First-principles data

formula & space group & system & functional & calculated band-gap energy [eV] \\
\hline
ZrTa3Ga2 (110) surface & Fmm2, orthorhombic & 4.5 Å film & HISS & 0.0 \\
MoVSeTe3 & C2/m, monoclinic & ultrathin sheet, 2 layers & hybrid DFT (HSE06) & 0.0 \\
MgCd3S2Te2 (010) surface & Cm, monoclinic & 8.7 Å film & DFT (PBEsol) & 1.8 \\
Rh4Cu3Ag2 & Imm2 & - & DFT (r2SCAN) & 0.0 \\
Sc4ZrRu5 & P4/mmm & - & hybrid DFT (HSE06) & 0.0 \\
Zr4C2TeSe & P-6m2 & - & hybrid DFT (HSE06) & 0.0 \\
CoSn4 & Ccce, orthorhombic & - & HSEsol & 0.0 \\
PtSiS & - & (100) film, about 9 Å thick, with O for the outermost S & hybrid DFT (HSE06) & 0.8 \\
Mg2Cd2HgS5 & Cm, monoclinic & - & PBEsol+D3(BJ) & 1.2 \\
Y2Pt (001) surface & Pnma, orthorhombic & 13.1 Å film & DFT (r2SCAN) & 0.0 \\
BaTlSb (10-10) surface & P63mc, hexagonal & 12.6 Å film & hybrid DFT (HSE06) & 0.6 \\
PdAu3Sn6 & P3m1, trigonal & - & optPBE-vdW & 0.0 \\